Na4BaS2I2 in P4/mmm, substitutional tellurium impurity at the iodine site (4-fold site), 25% Te-doped by SCAN → net spin magnetic moment per cell 0.999 Bohr magnetons, largest atomic spin magnetic moment 0.254 Bohr magnetons
In3GaTe2Se2 in P3m1, neutral gallium vacancy, periodic cell with 32 atoms by r²SCAN (remark: doubtful) → net spin magnetic moment per cell 1 Bohr magnetons
spinel ZnGa2O4 in Fd-3m, neutral Zn vacancy, 28-atom cell by SCAN → net spin magnetic moment per cell 2 Bohr magnetons, largest atomic spin magnetic moment 0.434 Bohr magnetons
GaAlAs2 in Cm, neutral As vacancy (site 2 of 6), 36-atom cell by PBEsol+D3(BJ) (remark: doubtful) → net spin magnetic moment per cell 0.000 Bohr magnetons, largest atomic spin magnetic moment 0.000 Bohr magnetons
GeSi2N4 in Pm, neutral Ge vacancy (site 1 of 2), 28-atom cell by GGA-PBEsol → net spin magnetic moment per cell 3.999 Bohr magnetons
germanium nitride (Ge3N4) in P31c, neutral nitrogen vacancy (site 3 of 4), periodic cell with 28 atoms by PW91 (remark: doubtful) → net spin magnetic moment per cell 0.391 Bohr magnetons, largest atomic spin magnetic moment 0.070 Bohr magnetons
GaAlAsSb in R3m, neutral antisite gallium on the antimony sublattice, periodic cell with 28 atoms by LDA → net spin magnetic moment per cell 0.013 Bohr magnetons, largest atomic spin magnetic moment 0.001 Bohr magnetons
α-Al2S3 in P61, As substituting for S (site 2 of 3), 1 in 18 by GGA-PBE → net spin magnetic moment per cell 1 Bohr magnetons, largest atomic spin magnetic moment 0.273 Bohr magnetons
ZnI2, S substituting for I in a sheet, 1 in 24 by r²SCAN → net spin magnetic moment per cell 1 Bohr magnetons, largest atomic spin magnetic moment 0.457 Bohr magnetons
NaCoCl3 in Cmcm, Pb substituting for Na, 1 in 6 by GGA-PBEsol → net spin magnetic moment per cell 17 Bohr magnetons, largest atomic spin magnetic moment 2.394 Bohr magnetons
In3As2Sb in P3m1, neutral Sb vacancy, 24-atom cell by HSEsol (remark: doubtful: the moment doesn't fit the electron count, so bands are partly filled on this k-mesh) → net spin magnetic moment per cell 0.514 Bohr magnetons, largest atomic spin magnetic moment 0.053 Bohr magnetons
SnSiO4 in P-421m, substitutional niobium impurity at the tin site, substituted fraction x = 1/4 by GGA-PBEsol → net spin magnetic moment per cell 1 Bohr magnetons, largest atomic spin magnetic moment 0.738 Bohr magnetons